DFT results

At the HSE06 level, VNiGa (F-43m) shows a theoretical band gap of 0.52 eV.

At the HSE06 level, K4WO4Te (Cm, #8) shows a theoretical least direct gap of 3.01 eV.

According to PBE, La3Ti4O12 (Im-3) has a magnetic moment of 0.00 μB/atom.

At the r²SCAN level, Nb5GaSb2 (I4/mcm) shows a theoretical band gap of 0.00 eV.

At the BEEF-vdW level, CoBe (Pm-3m, #221) (compare: elements) shows a formation energy in BEEF-vdW of -0.257 eV per atom and a spread of the formation energy over BEEF-vdW's ensemble of 0.041 eV per atom.

According to r²SCAN, Ba2SrTi3O9 (P6_3/mmc, #194) has a magnetic moment of 0.00 μB/atom.

According to PBE, CrPd (Cmcm, #63) has a density of 8.96 g/cm³, a cohesive energy of 3.83 eV/atom and a states at Fermi level of 0.91 per eV per atom.

According to PBE, Zn3WN4 (Pmn2_1, #31) has a formation energy of -0.24 eV/atom.

At the r²SCANh level, AgZn2BS4 (I-4, #82) shows a theoretical band gap of 2.79 eV.

According to r²SCANh, BaPa2O6 (P-3m1, #164) has a theoretical least direct gap of 4.67 eV, a density of 8.70 g/cm³ and an energy above competing phases of -22 meV/atom.

According to r²SCAN, ThMnCuGe2 (P4_2/mmc, #131) has a magnetic moment of 0.68 μB/atom.

According to r²SCAN, TiMn2Pt3Sb3 (Imm2, #44) has a density of 10.18 g/cm³, an energy above competing phases of -16 meV/atom, a cohesive energy of 4.70 eV/atom and a states at Fermi level of 0.20 per eV per atom.